Formula & Space group & System & Method & Remark & Result & measured \\
\hline
Na3BSe2S & Cc, #9 & - & PET-OMat-S (machine-learned potential) & - & formation enthalpy -0.85 eV per atom & - \\
AsP & - & (11-20) film, t ≈ 9 Å, outermost As atoms replaced with Sb & DFT-r2SCAN & - & E_vac − EF 4.46 eV & - \\
AlInGa2O6 & R3 & - & DFT-PBE & - & electron effective mass m* 0.23 m₀ & - \\
PtAl & P4/mmm, #123 & (110) slab, 4.5 Å slab & DFT (LDA) & - & E_vac − EF 5.17 eV & - \\
cinnabar mercury telluride & - & (10-10) slab, 6.8 Å slab & DFT-PBE & - & computed lowest direct band-gap energy E_dir 0.665 eV & bulk HgTe (F-43m): band gap 0.0 eV (300 K) \\
cubic gallium phosphide & - & As incorporated on the P sublattice, on 1 of 16 sublattice sites & DFT-PBE & - & lattice parameter a 5.524 Å; average of the 4 shortest interatomic distances from the doping site 2.458 Å; relative change in volume per atom 0.791 % & - \\
W5Mo2 & C2/m, #12 & (001) slab, 5.3 Å slab & DFT-PBE & - & specific surface energy 3.39 J/m^2 & - \\
Co2NiSi6 & P-3m1, #164 & (10-10) slab, 9.8 Å slab & DFT (LDA) & doubtful: it includes the strain energy of another functional's geometry & specific surface energy 2.34 J/m^2 & - \\